Calculated properties

formula & case & functional & remark & result \\
\hline
an O vacancy in amorphous In-Zn oxide (In:Zn = 1:3) & 153-atom sample no. 5 & HSE06 (relaxed in HSE06) & a learned potential made the glass; not checked against measurements; the RPA puts such levels lower in energy & energy of the conduction band minimum relative to the (+2/0) transition level, between each charge state's most favourable site -0.05 eV \\
chlorine-on-oxygen substitutional defect in InGaZnO4 (amorphous) & O site, original bond lengths 1.82 Å (Ga), 2.01 Å (Zn), 2.11 Å (In) & DD-PBE0 & a learned potential made the glass; not checked against measurements; one site in one model; the ion has left its site, so it's more like an interstitial near a neutral vacancy & (+/−) level's depth below the conduction band minimum -0.12 eV \\
F_O in amorphous In-Ga oxide (In:Ga = 2:1) & site: O, original coordination: 4 In (2.08, 2.14, 2.15, 2.40 Å) & HISS & a learned potential made the glass; not checked against measurements; one site in one model & (+/−) level's depth below the conduction band minimum -1.18 eV \\
an O vacancy holding two H in amorphous In-Zn oxide (In:Zn = 2:1) & mean over sites & HSE06 (relaxed in HSE06) & a learned potential made the glass; not checked against measurements; the RPA puts such levels lower in energy & (2+/0) level's depth below the conduction band minimum -1.01 eV; +2/0 defect level depth below the conduction band edge (positive = below EC), after any hop to a lower-energy site in each charge state -0.95 eV \\
interstitial H in a non-crystalline In-Ga-Zn mixed oxide (In:Ga:Zn = 3:1:2 by moles of metal) & sample-averaged value & HSE06 (relaxed in HSE06) & a learned potential made the glass; not checked against measurements; the RPA puts such levels lower in energy & Ec − E(+1/-1) between the ground-state sites of the two charge states (q = -1: hydride only) -1.01 eV \\
interstitial O in amorphous In-Ga oxide (In:Ga = 3:1) & at a site where it rests at charge 0 as a peroxide ion, with O bonded to In at 2.23 Å, In at 2.24 Å, and O bonded to In at 2.07 Å, In at 2.17 Å & HSE06 (relaxed in HSE06) & a learned potential made the glass; not checked against measurements, and a related check on crystals missed; the RPA puts such levels lower in energy; one site in one model & (0/2−) level's depth below the conduction band minimum 0.70 eV \\
substitutional F at the O site in a-InGaZnO with In:Ga:Zn = 1:1:4 & at an O site with original bond lengths of 1.91, 1.95 and 1.96 Å (Zn–O) and 2.18 Å (In–O) & HSE06 & a learned potential made the glass; not checked against measurements; one site in one model; includes a lasting rearrangement of the glass & (+/−) level's depth below the conduction band minimum -1.03 eV \\
substitutional N at the O site in a-InGaZnO with In:Ga:Zn = 2:1:1 & O site originally coordinated by Ga (1.87 Å) and two In (2.10 and 2.25 Å) & DD-PBE0 & a learned potential made the glass; not checked against measurements, and a related check on crystals missed; one site in one model & (+/−) level's depth below the conduction band minimum 0.95 eV; (+/−) level relative to the valence band maximum 2.25 eV \\
substitutional N at the O site in a-InGaZnO with In:Ga:Zn = 5:1:3 & O site with Zn–O = 2.10 Å and In–O = 2.10, 2.12, 2.33 Å before defect formation & DD-PBE0 & a learned potential made the glass; not checked against measurements, and a related check on crystals missed; one site in one model & (+/−) level's depth below the conduction band minimum 1.29 eV; (+/−) level relative to the valence band maximum 1.71 eV \\
oxygen interstitial defect in a-In-Ga-O, In/Ga = 1/5 & peroxide dumbbell when relaxed at charge 0, O–Ga 1.88 Å and O–In 2.13 Å at one end, O–Ga 1.96/1.98 Å at the other & r²SCAN & a learned potential made the glass; not checked against measurements, and a related check on crystals missed; the RPA puts such levels lower in energy; one site in one model & (0/2−) level's depth below the conduction band minimum 1.09 eV \\
interstitial H in amorphous Ga-Zn oxide (Ga:Zn = 5:1) & mean over sites & HISS & a learned potential made the glass; not checked against measurements; some of its traps are shallow in r2SCAN, and may ionise in a larger cell & (+/−) level's depth below the conduction band minimum 0.15 eV; +1/-1 defect level depth below the conduction band edge (positive = below EC), after any hop to a lower-energy site in each charge state 0.17 eV \\
oxygen vacancy (V_O) in amorphous indium gallium zinc oxide with In:Ga:Zn = 10:1:1 & independent structural model 7 with 177 atoms & HSE06 & a learned potential made the glass; not checked against measurements; the RPA puts such levels lower in energy & energy of the conduction band minimum relative to the (+2/0) transition level, between each charge state's most favourable site -0.41 eV \\
fluorine-on-oxygen substitutional defect in Ga2O3 (amorphous) & at the position of a host O atom formerly bound to Ga (1.83 Å), Ga (1.90 Å) and Ga (1.93 Å) & HSE06 & a learned potential made the glass; not checked against measurements; one site in one model; includes a lasting rearrangement of the glass & (+/−) level's depth below the conduction band minimum -0.01 eV \\
germanium substituting for boron next to an adsorbed hydrogen atom in suspended monolayer h-BN & - & dielectric-dependent range-separated hybrid r2SCAN & the conduction band edge is a weakly bound state; such values missed their lab check & (+/0) level's depth below the conduction band minimum 7.01 eV; (0/−) level's depth below the conduction band minimum 0.70 eV \\
N_O in amorphous In-Ga oxide (In:Ga = 1:1) & in place of an O atom that was bonded to two Ga (1.98, 2.04 Å) and two In (2.16, 2.54 Å) & HSE06 & a learned potential made the glass; not checked against measurements, and a related check on crystals missed; a single hole may be bound too weakly; one site in one model & (+/0) level's depth below the conduction band minimum 0.45 eV; (0/−) level's depth below the conduction band minimum 1.15 eV; (+/0) level relative to the valence band maximum 2.10 eV; (0/−) level relative to the valence band maximum 1.40 eV \\
interstitial O in a non-crystalline In-Ga-Zn mixed oxide (In:Ga:Zn = 1:2:1 by moles of metal) & at a site where it rests at charge 0 as a peroxide ion, with O bonded to Zn at 2.04 Å, Zn at 2.04 Å, Zn at 2.05 Å, and O bonded to Ga at 2.01 Å, In at 2.20 Å & DD-PBE0 & a learned potential made the glass; not checked against measurements, and a related check on crystals missed; a single hole may be bound too weakly; one site in one model & (0/−) level's depth below the conduction band minimum 1.11 eV; (0/−) level relative to the valence band maximum 2.66 eV \\
interstitial O in amorphous In-Ga-Zn oxide (In:Ga:Zn = 1:4:1) & at a site where it rests at charge 0 as a peroxide ion, with O bonded to Ga at 2.03 Å, Ga at 2.10 Å, and O bonded to Zn at 2.03 Å, In at 2.17 Å, In at 2.25 Å & DD-PBE0 & a learned potential made the glass; not checked against measurements, and a related check on crystals missed; one site in one model & (0/2−) level's depth below the conduction band minimum 1.97 eV; (0/2−) level relative to the valence band maximum 2.18 eV \\
self-trapped holes (a peroxide at charge +2) in amorphous In-Ga-Zn oxide (In:Ga:Zn = 5:1:6) & on atoms within a few Å of an O site at the top of the valence band, originally bonded to Zn at 1.89 Å, Zn at 1.93 Å, Zn at 1.95 Å, Zn at 2.04 Å & HSE06 & a learned potential made the glass; not checked against measurements, and a related check on crystals missed; one site in one model & (2+/0) level's depth below the conduction band minimum 1.43 eV; (2+/0) level relative to the valence band maximum 0.77 eV \\
oxygen vacancy (V_O) in amorphous indium gallium zinc oxide with In:Ga:Zn = 1:3:2 & independent structural model 3 with 168 atoms & DD-PBE0 & a learned potential made the glass; not checked against measurements & energy of the conduction band minimum relative to the (+2/0) transition level, between each charge state's most favourable site 0.72 eV \\